With HSE06, we obtain for tetragonal Au2CoNiSn8 in #139 an E_f of -0.02 eV atom⁻¹. Calculations on tetragonal AlCu2Sc3 in #123 with vdW-DF-cx (remark: doubtful: it includes the strain energy of another functional's geometry) yield an E_f of -0.35 eV atom⁻¹. With HSE06, we obtain for hexagonal Mo3Ru4V in #187 (remark: doubtful) an E_f of 0.05 eV atom⁻¹. Calculations on orthorhombic Si5Sn in #36 with r²SCAN yield an E_f of 0.21 eV atom⁻¹. Calculations on MgHgSe2 in Pmn21 with r2SCAN+SOC yield an E_f of -0.86 eV atom⁻¹. Calculations on Ga5In3N6As2 in P3m1 with WC (remark: doubtful: it includes the strain energy of another functional's geometry) yield an E_f of -0.09 eV atom⁻¹. Calculations on cubic AgNbNi4 in #216 with optB88-vdW yield an E_f of -0.16 eV atom⁻¹. With HSE06, we obtain for trigonal F6GeKLa in #143 an E_f of -3.27 eV atom⁻¹. Calculations on monoclinic BGaNbTa in #8 with HSE06 yield an E_f of -0.58 eV atom⁻¹. With r2SCAN+D3(BJ), we obtain for PoTeSe4 in P2/m an E_f of -0.06 eV atom⁻¹. With SOGGA, we obtain for tetragonal MgPd3Ti2 in #123 an E_f of -0.58 eV atom⁻¹. Calculations on orthorhombic HfMo2Si6 in #21 with PET-OMat-S (machine-learned potential) yield an E_f of -0.43 eV atom⁻¹. With SevenNet-l3i5 (machine-learned potential), we obtain for RbAg2RhF6 in R-3 an E_f of -1.63 eV atom⁻¹. Calculations on tetragonal Li2MnSe4Sn in #82 with HSE06 yield an E_f of -0.98 eV atom⁻¹. With rVV10, we obtain for Zr2VZn in P4/mmm an E_f of -0.06 eV atom⁻¹. With vdW-DF2, we obtain for tetragonal Cd2OS in #122 an E_f of -1.04 eV atom⁻¹. With MS1, we obtain for HfTiGaC in P-3m1 (remark: doubtful: it includes the strain energy of another functional's geometry) an E_f of -0.77 eV atom⁻¹. Calculations on orthorhombic HfNbNiSi3 in #38 with SCAN (remark: doubtful: it includes the strain energy of another functional's geometry) yield an E_f of -0.44 eV atom⁻¹. Calculations on tetragonal CN2Nb2Ti in #107 with PBEsol yield an E_f of -1.23 eV atom⁻¹. Calculations on trigonal S4Sn2Te2Zr in #156 with rVV10 yield an E_f of -0.65 eV atom⁻¹. Calculations on hexagonal CuPt5 in #189 with r²SCAN yield an E_f of 0.00 eV atom⁻¹. Calculations on tetragonal Al2InW in #139 with HSE06 yield an E_f of 0.24 eV atom⁻¹. With r²SCAN, we obtain for orthorhombic CoCuPd in #44 an E_f of 0.05 eV atom⁻¹. With MACE-MPA-0 (machine-learned potential), we obtain for rhombohedral Au3SeTaTe3 in #160 an E_f of -0.28 eV atom⁻¹.